{"compound": "MnBiNbO5", "space_group": "P1", "system": "Cd substituting for Bi, 1 in 4", "method": "DFT-r2SCAN", "computed maximum gap around the Fermi energy [eV]": 0.764, "computed HOMO-LUMO gap [eV]": 0.764}
{"compound": "Ge₅Si₉C₂", "space_group": "Cm", "method": "B3LYP", "remark": "doubtful", "computed maximum gap around the Fermi energy [eV]": 0.340, "computed HOMO-LUMO gap [eV]": 0.340}
{"compound": "sodium triniobate (NaNb₃O₈)", "space_group": "Pmmn", "system": "Zr_{Nb} (4-fold site), 1 in 12", "method": "DFT-HSE06", "computed maximum gap around the Fermi energy [eV]": 2.241, "computed HOMO-LUMO gap [eV]": 1.769, "total spin magnetic moment of the cell [μ_B]": 1, "largest local magnetic moment (spin contribution) [μ_B]": 0.460}
{"compound": "GaZn₂AgSe₄", "space_group": "I4̄2m", "system": "Pb_{Ga}, 1 in 4", "method": "MVS", "computed maximum gap around the Fermi energy [eV]": 1.028, "computed HOMO-LUMO gap [eV]": 0.000}